Simulation summary

| formula | case | functional | remark | result |
|---|---|---|---|---|
| hydroxylated α-cristobalite SiO2(101) with 4.9 single silanols per nm² | etch step (*NH)2(*O)SiF + HF(g) → (*NH)(*O)SiF2···*NH2 (HF adding across the Si-N back bond; NH in place of two of the site's O neighbours), 1.63 nm² cell | transition-state theory on RPBE//r2SCAN+rVV10 | r2SCAN+rVV10 missed its lab check on barriers; a lower path may exist | log10 of the rate of crossing the barrier in s⁻¹ (from the gas at 1 Torr, per free site, 25 °C) -8.2; log10 of the rate of crossing the barrier in s⁻¹ (from the gas at 1 Torr, per free site, 250 °C) -3.7; log10 of the rate of crossing the barrier in s⁻¹ (from the gas at 1 Torr, per free site, 600 °C) -1.3; log10 of the rate constant of crossing the barrier in s⁻¹ (from the adsorbed state, 25 °C) -0.9; log10 of the rate constant of crossing the barrier in s⁻¹ (from the adsorbed state, 250 °C) 5.0 |
| clean vicinal Si(001)-2×1 with rebonded SB steps | reaction GeH4(g) → GeH3* + H* (dissociative adsorption) at two neighbouring rebonded atoms at a step's foot (bare Si and bare Si), 4.73 nm² cell | transition-state theory on rev-vdW-DF2//r2SCAN+rVV10 | r2SCAN+rVV10 missed its lab check on barriers; the steps were kept buckled, though a level form with spins is lower in some methods | log10 of the rate of crossing the barrier in s⁻¹ (from the gas at 1 Torr, per free site, 400 °C) 4.4; log10 of the rate of crossing the barrier in s⁻¹ (from the gas at 1 Torr, per free site, 600 °C) 4.0; log10 of the rate of crossing the barrier in s⁻¹ (from the gas at 1 Torr, per free site, 800 °C) 3.8; log10 of the rate of crossing the barrier in s⁻¹ (from the gas at 1 Torr, per free site, 1000 °C) 3.8 |